With r²SCAN+rVV10, we obtain for Hf<sub>2</sub>Ti<sub>2</sub>Ru [R-3m] (same cell size and shape as Ti<sub>2</sub>Nb<sub>2</sub>Ru) a N(E) within ~0.2 eV of E<sub>F</sub> of 0.834 states/eV per atom.